{"formula": "CsAlTe2", "sg": "No. 140", "case": "(100)-oriented surface, film thickness 13.4 Å", "xc": "MGGAC", "calculated bandgap energy [eV]": 3.1}
{"formula": "BaBi2O6", "sg": "Fddd", "case": "(010) surface, 8.1 Å film", "xc": "HSE06", "ionization potential (IP) [eV]": 7.5}
{"formula": "Nb2Mo2S3Se5", "sg": "No. 8", "case": "arsenic incorporated on the selenium sublattice (As_Se) (site 1 of 5), on 1 of 15 sublattice sites", "xc": "rev-vdW-DF2", "remark": "doubtful: it includes the strain energy of another functional's geometry", "ΔE_sub [eV]": 1.4}
{"formula": "Y4SiAsS2", "sg": "No. 10", "case": "tin incorporated on the silicon sublattice (Sn_Si), on 1 of 4 sublattice sites", "xc": "r2SCAN", "unit-cell edge length a [Å]": 6.998, "lattice constant b [Å]": 4.058, "c-axis length [Å]": 7.037, "average nearest-neighbor distance at the 6-coordinate dopant site [Å]": 2.938, "relative change in mean atomic volume [%]": 1.272}
{"formula": "Ti3ZnCN", "sg": "No. 164", "case": "neutral vacancy on the carbon sublattice (V_C), supercell size: 48 atoms", "xc": "PBEsol", "average DOS within approximately ±0.4 eV of the Fermi level [states/eV per atom]": 0.524}
{"formula": "In3N2P", "sg": "No. 36", "xc": "r2SCAN+D3(BJ)-ATM", "average DOS within approximately ±0.4 eV of the Fermi level [states/eV per atom]": 0.050}
{"formula": "Rb2NaMnH6", "sg": "P-3m1", "case": "(11-20) surface, 11.9 Å film", "xc": "HISS", "ionization potential (IP) [eV]": 4.1}
{"formula": "RbMnAs", "sg": "No. 129", "case": "neutral vacancy on the arsenic sublattice (V_As), supercell size: 24 atoms", "xc": "optB88-vdW", "remark": "doubtful: this method may have relaxed the cell to another structure than the given one", "average DOS within approximately ±0.4 eV of the Fermi level [states/eV per atom]": 0.508, "DOS spin polarization near EF [%]": -1.62, "net spin magnetization integrated over the cell [μ_B]": 0.590, "largest atomic spin magnetic moment [μ_B]": 3.560}